Calculated properties

At the r2SCAN+U level, CuSc2Ti5O14 in P-1 shows an incompressibility of 165 GPa.